Computed values

Task: estimate the HSE06-D3(BJ)//r2SCAN+rVV10 with a CCSD(T) cluster correction result for the etch step (*O)3Si(OH) + H2O(g) → (*O)2Si(OH)2 + *OH (H2O breaking the Si-O back bond, with a neighbouring group of the surface as the proton's relay) on α-quartz SiO2(10-10) at 7.6 vicinal silanol groups/nm² (simulation cell of 1.31 nm²) (remark: r2SCAN+rVV10 missed its lab check on barriers).
Answer: activation energy from the adsorbed state 2.80 eV, transition-state energy minus the sum of the isolated reactant energies 2.19 eV and reverse activation barrier 0.70 eV

Task: estimate the RPBE//r2SCAN+rVV10 result for the etch step (*N)3Si(NH2) + HF(g) → (*N)3SiF + NH3(g) (HF replacing NH2, with a neighbouring group of the surface as the proton's relay) on a-Si3N4 surface at coverages of 4.3 nm⁻² for NH2 and 4.3 nm⁻² for NH (reacting Si initially has N nearest neighbors at 1.73, 1.73, 1.79 and 1.79 Å and loses its bond to the one at 1.73 Å, 1.16 nm² cell) (remark: r2SCAN+rVV10 missed its lab check on barriers; a higher saddle may lie on the way; its edge-sharing tetrahedra may be unusually reactive; one patch of a glass that a learned potential made; one site of one small amorphous model; the surface is metastable, as it has a lower form).
Answer: activation energy from the adsorbed state 1.33 eV, transition-state energy minus the sum of the isolated reactant energies 0.69 eV and backward barrier from the surface-bound products 1.78 eV